DFT-r2SCAN gives eta2-CuAl in C2/m a nearest neighbours (Cu–Al) of 2.38 Å.
DFT-r2SCAN predicts that Tm3Pt2Ga9 in Immm, no. 71 has a volume of 17.8 Å³ per atom.
r²SCAN shifted to the HSE06 gap predicts that CuMgAuO4 in Imma, no. 74 has a refractive index at long wavelengths of 2.21, an electronic permittivity of 4.89, a refractive index at 589 nm of 2.31, a birefringence at long wavelengths of 0.589, a birefringence at 589 nm of 0.751 and an onset of direct absorption at 1 per μm of 1.93 eV.
DFT-r2SCAN gives Na2Tl2IrO6 in C2/m an electrons per atom (filled shells, O 2p) of 4.9 and a band centre from the Fermi level (filled shells, O 2p) of -3.68 eV.
DFT-HSE06 gives AlCr3VSe8 in R3m a theoretical band gap of 0.25 eV.
r²SCAN+rVV10 predicts that CdIrBr6 in C2/m has a net magnetic moment of 0.00 μB per atom.
DFT-r2SCAN predicts that CaAu4ZnIn2 in R-3m has a wavelength (dip in reflectance) of 610 nm and a reflectance (dip in reflectance) of 69 %.
DFT-HSE06 predicts that Ca3CoAl4O10 in Pca21 has a theoretical least direct gap of 3.96 eV.
r²SCAN+U gives MnTiWO6 in P-31c, no. 163 a hole mass (in the ab plane) of 2.9 m_e and a hole mass (along c) of 7.5 m_e.
DFT-r2SCAN predicts that Hf2CrIn in P4/mmm, no. 123 has an interband ε2 (0.5 eV) of 35, an interband ε2 (0.75 eV) of 22, an interband ε2 (1 eV) of 18, an interband ε2 (1.25 eV) of 17, an interband ε2 (1.5 eV) of 17 and an interband ε2 (2 eV) of 24.
DFT-r2SCAN predicts that CoS2 in Pa-3 has an interband ε2 (3 eV) of 14 and an interband ε2 (5 eV) of 7.0.
DFT-r2SCAN gives Zr2OS3 in C2/m, no. 12 a gap slope with pressure of -37.4 meV/GPa, a theoretical gap slope with log volume of 2.23 eV, a theoretical least direct gap slope with log volume of 2.84 eV and a hydrostatic bulk modulus of 59.7 GPa.